First-principles data

[RPBE//rev-vdW-DF2] adsorbed Mo(CH₂CHCH₂)₄ on Mo(110) with preadsorbed O at 11.4 atoms/nm², surface cell area 1.75 nm² (remark: the same calculation in rev-vdW-DF2 missed its lab check on clean surfaces; the layer has a lower arrangement that the search missed): adsorption energy ΔE_ads (exothermic negative) = 0.61 eV
[rev-vdW-DF2//r2SCAN+rVV10] SiF4 adsorbed on fluorinated anatase TiO2(101), with 5.2 terminal F and 5.2 bridging F per nm², coverage 0.86 per nm², intact (remark: not checked against measurements): adsorbate binding energy Eb (more negative = stronger binding) = -0.18 eV
[r2SCAN+rVV10] pyridine adsorbed on bare rutile GeO2(110), undissociated, 0.93 molecules/nm² (remark: depends on the slab's thickness): adsorbate binding energy Eb (more negative = stronger binding) = -1.97 eV
[optB88-vdW//rev-vdW-DF2] Ir(EtCp)(chd) adsorbed on Ir(211) precovered with 7.7 O per nm², 1.82 nm² cell, chd: 1,3-cyclohexadiene (remark: the same calculation in rev-vdW-DF2 missed its lab check on clean surfaces; an adsorbate's ring lies on the surface, and has nearly left its metal): adsorption energy ΔE_ads (exothermic negative) = -1.96 eV
[rev-vdW-DF2] CH₃ on Si-terminated C54 TiSi₂(111) with preadsorbed C₆H₆ (1.7 nm⁻²), surface cell area 1.82 nm² (remark: this method missed its lab check on clean surfaces): adsorption energy ΔE_ads (exothermic negative) = -2.16 eV
[optB88-vdW//rev-vdW-DF2] CH₃CH₂OH on Ru(0001) with 1.3 dmpd nm⁻² preadsorbed, 1.59 nm² cell, dmpd: 2,4-dimethylpentadienyl (remark: the same calculation in rev-vdW-DF2 missed its lab check on clean surfaces): adsorption energy ΔE_ads (exothermic negative) = -0.75 eV
[optB88-vdW//rev-vdW-DF2] HI adsorbed on Ni-terminated δ-Ni₂Si(100) (axes b < a < c) precovered with 6.7 I per nm², surface cell area 1.05 nm² (remark: the same calculation in rev-vdW-DF2 missed its lab check on clean surfaces): adsorption energy ΔE_ads (exothermic negative) = -0.70 eV, change in E_ads with respect to the pristine surface (positive = less strongly bound) = 0.07 eV
[r2SCAN+rVV10//rev-vdW-DF2] Ti(CH3)Cl3 adsorbed on Al-terminated γ-TiAl(110) precovered with 6.6 C2H5 per nm², 1.37 nm² cell (remark: the same calculation in rev-vdW-DF2 missed its lab check on clean surfaces; the surface itself rearranges; an adsorbed state may be short-lived; may include a further rebuilding of the surface; the slab's lower magnetic state isn't used): adsorption energy ΔE_ads (exothermic negative) = -0.48 eV
[ωB97M-V//r2SCAN+rVV10] HNMe2 adsorbed on Si(111), with one F on each top Si atom, coverage 0.87 per nm², intact (remark: not checked against measurements; an idealized termination): adsorbate binding energy Eb (more negative = stronger binding) = -0.68 eV
[rev-vdW-DF2] Mg(η5-C5H5)2 on clean platinum (111), undissociated, 0.94 molecules/nm² (remark: the same calculation in r2SCAN+rVV10 missed its lab check; partly dissociated, with a bond stretched by over 18%): adsorbate binding energy Eb (more negative = stronger binding) = -2.82 eV
[optB88-vdW//rev-vdW-DF2] AlH2(Me-amd) adsorbed on Al/Ru-terminated RuAl(110), Me-amd: N,N'-dimethylacetamidinate (remark: the same calculation in rev-vdW-DF2 missed its lab check): adsorption energy ΔE_ads (exothermic negative) = -3.82 eV, energy of formation from Al(s), CH₄(g), NH₃(g) and H₂(g) = 0.02 eV
[vdW-DF2] RuCp2 adsorbed on bare tetragonal W2N(001), of the β-Mo2N type, coverage 0.68 per nm², intact (remark: the same calculation in r2SCAN+rVV10 missed its lab check; partly dissociated, with a bond stretched by over 18%; the surface is metastable, as it has a lower form): adsorbate binding energy Eb (more negative = stronger binding) = -2.37 eV
[RPBE] NO on the bare palladium (111) surface, undissociated, 0.95 molecules/nm² (remark: the same calculation in r2SCAN+rVV10 missed its lab check): adsorbate binding energy Eb (more negative = stronger binding) = -1.85 eV
[r2SCAN+rVV10//rev-vdW-DF2] Al(C₂H₅)₃(ads) on (Al,Rh)-terminated RhAl(110) with C₂H₅(ads) already present at 4.0 nm⁻², surface cell area 1.01 nm² (remark: the same calculation in rev-vdW-DF2 missed its lab check on clean surfaces; it may split as it lands): adsorption energy ΔE_ads (exothermic negative) = -1.41 eV, change in E_ads with respect to the pristine surface (positive = less strongly bound) = 0.58 eV
[HSE06-D3//r2SCAN+rVV10] hexafluoroacetylacetone (enol) adsorbed on aminated monoclinic HfO2(001), with 3.8 bridging NH2 and 3.8 bridging OH per nm², undissociated, 0.95 molecules/nm² (remark: not checked against measurements; the surface is metastable, as it has a lower form; at best metastable, as a reacted form is lower in r2SCAN+rVV10; a bond of the surface opens): adsorbate binding energy Eb (more negative = stronger binding) = -1.18 eV
[RPBE-D3//r2SCAN+rVV10] EtOH adsorbed on GaAs(110), with one OH on each top Ga and one H on each top As, undissociated, 0.74 molecules/nm² (remark: not checked against measurements; the surface is metastable, as it has a lower form): adsorbate binding energy Eb (more negative = stronger binding) = -0.73 eV